Calculated properties

With r2SCAN on r2SCAN+rVV10 geometries, we obtain for an unsupported 6-cation-layer slab model of the rutile (P42/mnm) SnO2 (110) surface (p(2×1), clean surfaces, 2 substitutional In at Sn sites with 1 O vacancy per 43 Å² cell, dopants in the surface cation layer) (remark: the same calculation in r2SCAN+rVV10 missed its lab check) an E_seg of In from mid-film, negative = favorable of -1.153 eV per In. Calculations on an isolated slab with 6 metal-atom layers built from bulk P21/c Hf0.5Zr0.5O2 in the (001) orientation (Hf–Zr plane-alternated film, 2×1 periodicity, bare, 2 In_Hf and 1 V_O per cell of area 53 Å², dopants in the surface cation layer on the lower-vacuum-level side of the undoped film) with r2SCAN on r2SCAN+rVV10 geometries (remark: the same calculation in r2SCAN+rVV10 missed its lab check) yield an E_seg of In from mid-film, negative = favorable of -0.826 eV per In.